Calculations on hexagonal magnesium selenide (MgSe) (P6_3/mmc) with G0W0 with spin-orbit coupling yield a calculated band gap of 3.8 eV. Experiment gives MgSe (zincblende, F-43m) a band gap of 4.0 eV.